Crystal & Case & Method & Remark & Result \\
\hline
SrTiO3 in its perovskite form & (111) film clamped to the lattice of SrRuO3, space group Cc & r2SCAN+rVV10 & not checked against measurements & energy of the strained cell relative to the stress-free cell 1.3 meV per formula unit; average in-plane stress (tensile positive) 1.1 GPa; ε_biaxial (positive in tension) 0.32 % \\
LaLuO3 in its perovskite form & (001) film at -3% biaxial strain, space group P21/m & DFT-PBEsol & not checked against measurements & energy of the strained cell relative to the stress-free cell 113.0 meV per formula unit; average in-plane stress (tensile positive) -8.6 GPa \\